PET-OMat-S+D3(BJ) (machine-learned potential) predicts that a (11-20) slab of ordered Mg0.5Hg0.5S [R-3m] (3.9 Å thin film) has a surface energy per unit area of 0.33 J/m2.